According to r2SCAN+SOC, electrons in SrMg2As2 (P-3m1) has a (PF/τ)_max (300 K) of 17 ×10¹⁰ W/(m K² s), a (PF/τ)_max (600 K) of 44 ×10¹⁰ W/(m K² s) and a (PF/τ)_max (900 K) of 72 ×10¹⁰ W/(m K² s).
According to HSE06+SOC, conduction electrons in Nb₆Ba₃Si₄O₂₆ (No. 189) has a (PF/τ)_max (300 K) of 15 ×10¹⁰ W/(m K² s), a (PF/τ)_max (600 K) of 23 ×10¹⁰ W/(m K² s) and a (PF/τ)_max (900 K) of 32 ×10¹⁰ W/(m K² s).
According to r2SCAN+SOC, conduction electrons in GaAgP₂S₆ (No. 5) has a maximum PF/τ at 300 K with a Seebeck coefficient of at least 100 μV/K in magnitude of 2.4 ×10¹⁰ W/(m K² s) and a maximum PF/τ at 600 K with a Seebeck coefficient of at least 100 μV/K in magnitude of 10 ×10¹⁰ W/(m K² s).
According to HSE06+SOC, conduction electrons in potassium nitrate phase IV (No. 62) (remark: The electrons are so heavy that they may hop rather than move in bands, which the calculation assumes) has a (PF/τ)_max (300 K) of 13 ×10¹⁰ W/(m K² s), a (PF/τ)_max (600 K) of 17 ×10¹⁰ W/(m K² s) and a (PF/τ)_max (900 K) of 16 ×10¹⁰ W/(m K² s).
According to r2SCAN+SOC, holes in LaZnPO (P4/nmm) (remark: The undoped crystal's own electrons and holes change the coefficient by 10 μV/K or more up to 10¹⁸ per cm³ at 900 K, and the second set's often at heavier doping and lower temperature too. Those values hang on the gap, and on giving electrons and holes the same relaxation time. r2SCAN usually makes a gap too narrow. HSE06 gives these bands a gap of 1.40 eV) has a (PF/τ)_max (300 K) of 14 ×10¹⁰ W/(m K² s), a (PF/τ)_max (600 K) of 32 ×10¹⁰ W/(m K² s) and a (PF/τ)_max (900 K) of 49 ×10¹⁰ W/(m K² s).
According to r2SCAN+SOC, p-type transport in cadmium gallium tin arsenide CdGa₂SnAs₄ (No. 121) (remark: The undoped crystal's own electrons and holes change the coefficient by 10 μV/K or more up to 10¹⁹ per cm³ at 600 K and up to 10¹⁹ at 900 K, and the second set's often at heavier doping and lower temperature too. Those values, of which some even have their sign reversed, hang on the gap, and on giving electrons and holes the same relaxation time. r2SCAN usually makes a gap too narrow. HSE06 gives these bands a gap of 0.57 eV) has a maximum PF/τ at 300 K with a Seebeck coefficient of at least 100 μV/K in magnitude of 6.3 ×10¹⁰ W/(m K² s) and a maximum PF/τ at 600 K with a Seebeck coefficient of at least 100 μV/K in magnitude of 29 ×10¹⁰ W/(m K² s).
At the HSE06+SOC level, p-type transport in strontium zinc oxide (No. 62) shows a (PF/τ)_max (300 K) of 17 ×10¹⁰ W/(m K² s), a (PF/τ)_max (600 K) of 35 ×10¹⁰ W/(m K² s) and a (PF/τ)_max (900 K) of 50 ×10¹⁰ W/(m K² s).
According to HSE06+SOC, p-type transport in CdAg₂GeTeSe₃ (No. 8) has a (PF/τ)_max (300 K) of 11 ×10¹⁰ W/(m K² s), a (PF/τ)_max (600 K) of 30 ×10¹⁰ W/(m K² s) and a (PF/τ)_max (900 K) of 47 ×10¹⁰ W/(m K² s).
At the r2SCAN+SOC level, p-type transport in ruthenium tetracarbonyl (No. 72) shows a (PF/τ)_max (300 K) of 12 ×10¹⁰ W/(m K² s), a (PF/τ)_max (600 K) of 21 ×10¹⁰ W/(m K² s) and a (PF/τ)_max (900 K) of 28 ×10¹⁰ W/(m K² s).
At the r2SCAN+SOC level, conduction electrons in high-pressure clinoenstatite (magnesium metasilicate) (No. 15) shows a (PF/τ)_max (300 K) of 2.7 ×10¹⁰ W/(m K² s), a (PF/τ)_max (600 K) of 7.5 ×10¹⁰ W/(m K² s) and a (PF/τ)_max (900 K) of 14 ×10¹⁰ W/(m K² s).
According to r2SCAN+SOC, p-type transport in chalcopyrite lithium gallium telluride has a (PF/τ)_max (300 K) of 6.4 ×10¹⁰ W/(m K² s), a (PF/τ)_max (600 K) of 21 ×10¹⁰ W/(m K² s) and a (PF/τ)_max (900 K) of 35 ×10¹⁰ W/(m K² s).
According to r2SCAN+SOC, electrons in Sr2Cu2ZnO2S2 (I4/mmm) has a (PF/τ)_max (300 K) of 1.9 ×10¹⁰ W/(m K² s), a (PF/τ)_max (600 K) of 5.3 ×10¹⁰ W/(m K² s) and a (PF/τ)_max (900 K) of 9.4 ×10¹⁰ W/(m K² s).
At the HSE06+SOC level, p-type transport in CaMg₂Bi₂ intermetallic (No. 164) shows a maximum PF/τ at 300 K with a Seebeck coefficient of at least 100 μV/K in magnitude of 3.0 ×10¹⁰ W/(m K² s).
According to r2SCAN+SOC, holes in Rb2B12H12 (Fm-3) (remark: The holes are so heavy that they may hop rather than move in bands, which the calculation assumes) has a (PF/τ)_max (300 K) of 9.1 ×10¹⁰ W/(m K² s), a (PF/τ)_max (600 K) of 13 ×10¹⁰ W/(m K² s) and a (PF/τ)_max (900 K) of 15 ×10¹⁰ W/(m K² s).
At the HSE06+SOC level, conduction electrons in copper beryllium tin sulfide Cu₂BeSnS₄ (No. 121) shows a maximum PF/τ at 300 K with a Seebeck coefficient of at least 100 μV/K in magnitude of 2.7 ×10¹⁰ W/(m K² s).
According to r2SCAN+SOC, p-type transport in LiRb₂PO₄ (No. 36) (remark: The holes are so heavy that they may hop rather than move in bands, which the calculation assumes) has a (PF/τ)_max (300 K) of 12 ×10¹⁰ W/(m K² s), a (PF/τ)_max (600 K) of 15 ×10¹⁰ W/(m K² s) and a (PF/τ)_max (900 K) of 14 ×10¹⁰ W/(m K² s).
At the HSE06+SOC level, conduction electrons in YKSiS₄ (No. 4) shows a (PF/τ)_max (300 K) of 6.9 ×10¹⁰ W/(m K² s), a (PF/τ)_max (600 K) of 12 ×10¹⁰ W/(m K² s) and a (PF/τ)_max (900 K) of 15 ×10¹⁰ W/(m K² s).
According to r2SCAN+SOC, conduction electrons in BaCa₂As₂O₈ (No. 148) has a (PF/τ)_max (300 K) of 2.8 ×10¹⁰ W/(m K² s), a (PF/τ)_max (600 K) of 7.6 ×10¹⁰ W/(m K² s) and a (PF/τ)_max (900 K) of 13 ×10¹⁰ W/(m K² s).
At the r2SCAN+SOC level, p-type transport in NbSiAs (No. 129) (remark: The undoped crystal's own electrons and holes change the coefficient by 10 μV/K or more up to 10²¹ per cm³ at 300 K, up to 10²¹ at 600 K and up to 10²¹ at 900 K, and the second set's often at heavier doping and lower temperature too. Those values, of which some even have their sign reversed, hang on the overlap, and on giving electrons and holes the same relaxation time. r2SCAN can close a real gap. HSE06 gives these bands no gap) shows a (PF/τ)_max (300 K) of 3.1 ×10¹⁰ W/(m K² s), a (PF/τ)_max (600 K) of 3.1 ×10¹⁰ W/(m K² s) and a (PF/τ)_max (900 K) of 1.7 ×10¹⁰ W/(m K² s).
According to HSE06+SOC, conduction electrons in CdBiO₂Cl (No. 11) has a (PF/τ)_max (300 K) of 6.0 ×10¹⁰ W/(m K² s), a (PF/τ)_max (600 K) of 18 ×10¹⁰ W/(m K² s) and a (PF/τ)_max (900 K) of 30 ×10¹⁰ W/(m K² s).
According to HSE06+SOC, holes in rutile MgF2 (P42/mnm) has a (PF/τ)_max (300 K) of 6.8 ×10¹⁰ W/(m K² s), a (PF/τ)_max (600 K) of 19 ×10¹⁰ W/(m K² s) and a (PF/τ)_max (900 K) of 33 ×10¹⁰ W/(m K² s).
At the HSE level, electrons in Ca3Ge2As4 (P21/c) shows a (PF/τ)_max (300 K) of 13 ×10¹⁰ W/(m K² s), a (PF/τ)_max (600 K) of 29 ×10¹⁰ W/(m K² s) and a (PF/τ)_max (900 K) of 42 ×10¹⁰ W/(m K² s).
According to r2SCAN+SOC, p-type transport in Ba₂P₇Br (No. 11) has a (PF/τ)_max (300 K) of 13 ×10¹⁰ W/(m K² s), a (PF/τ)_max (600 K) of 27 ×10¹⁰ W/(m K² s) and a (PF/τ)_max (900 K) of 33 ×10¹⁰ W/(m K² s).
According to r2SCAN+SOC, p-type transport in Bi₃SbO₇ (No. 2) has a (PF/τ)_max (300 K) of 9.5 ×10¹⁰ W/(m K² s), a (PF/τ)_max (600 K) of 11 ×10¹⁰ W/(m K² s) and a (PF/τ)_max (900 K) of 12 ×10¹⁰ W/(m K² s).
According to HSE06+SOC, holes in scheelite SrWO4 (I41/a) has a (PF/τ)_max (300 K) of 14 ×10¹⁰ W/(m K² s), a (PF/τ)_max (600 K) of 23 ×10¹⁰ W/(m K² s) and a (PF/τ)_max (900 K) of 25 ×10¹⁰ W/(m K² s).
At the r2SCAN+SOC level, conduction electrons in mercury beryllium telluride Hg₃BeTe₄ (No. 121) (remark: The undoped crystal's own electrons and holes change the coefficient by 10 μV/K or more up to 10¹⁸ per cm³ at 600 K and up to 10¹⁸ at 900 K, and the second set's often at heavier doping and lower temperature too. Those values hang on the gap, and on giving electrons and holes the same relaxation time. r2SCAN usually makes a gap too narrow. HSE06 gives these bands a gap of 0.60 eV) shows a (PF/τ)_max (300 K) of 0.66 ×10¹⁰ W/(m K² s), a (PF/τ)_max (600 K) of 3.6 ×10¹⁰ W/(m K² s) and a (PF/τ)_max (900 K) of 11 ×10¹⁰ W/(m K² s).
At the r2SCAN+SOC level, conduction electrons in BiAg₂LaO₂Se₂ (No. 99) (remark: The undoped crystal's own electrons and holes change the coefficient by 10 μV/K or more up to 10¹⁸ per cm³ at 600 K and up to 10¹⁹ at 900 K, and the second set's often at heavier doping and lower temperature too. Those values hang on the gap, and on giving electrons and holes the same relaxation time. r2SCAN usually makes a gap too narrow. HSE06 gives these bands a gap of 0.92 eV) shows a (PF/τ)_max (300 K) of 2.3 ×10¹⁰ W/(m K² s), a (PF/τ)_max (600 K) of 6.3 ×10¹⁰ W/(m K² s) and a (PF/τ)_max (900 K) of 11 ×10¹⁰ W/(m K² s).
At the r2SCAN+SOC level, conduction electrons in Bi₂LuO₄I (No. 123) shows a (PF/τ)_max (300 K) of 2.2 ×10¹⁰ W/(m K² s), a (PF/τ)_max (600 K) of 5.7 ×10¹⁰ W/(m K² s) and a (PF/τ)_max (900 K) of 9.1 ×10¹⁰ W/(m K² s).
At the HSE06+SOC level, holes in Y3TaO7 (P-1) shows a (PF/τ)_max (300 K) of 9.3 ×10¹⁰ W/(m K² s), a (PF/τ)_max (600 K) of 13 ×10¹⁰ W/(m K² s) and a (PF/τ)_max (900 K) of 15 ×10¹⁰ W/(m K² s).
According to HSE06+SOC, p-type transport in RbZn₄B₃O₉ (No. 13) has a (PF/τ)_max (300 K) of 15 ×10¹⁰ W/(m K² s), a (PF/τ)_max (600 K) of 19 ×10¹⁰ W/(m K² s) and a (PF/τ)_max (900 K) of 18 ×10¹⁰ W/(m K² s).
At the HSE06+SOC level, p-type transport in Zn₂SrBaO₂Te₂ (No. 156) shows a (PF/τ)_max (300 K) of 5.4 ×10¹⁰ W/(m K² s), a (PF/τ)_max (600 K) of 12 ×10¹⁰ W/(m K² s) and a (PF/τ)_max (900 K) of 18 ×10¹⁰ W/(m K² s).
According to r2SCAN+SOC, conduction electrons in antiperovskite InSc₃C (remark: The undoped crystal's own electrons and holes change the coefficient by 10 μV/K or more up to 10²⁰ per cm³ at 300 K, up to 10²⁰ at 600 K and up to 10²¹ at 900 K, and the second set's often at heavier doping and lower temperature too. Those values hang on the overlap, and on giving electrons and holes the same relaxation time. r2SCAN can close a real gap. HSE06 gives these bands no gap) has a (PF/τ)_max (300 K) of 5.0 ×10¹⁰ W/(m K² s), a (PF/τ)_max (600 K) of 17 ×10¹⁰ W/(m K² s) and a (PF/τ)_max (900 K) of 26 ×10¹⁰ W/(m K² s).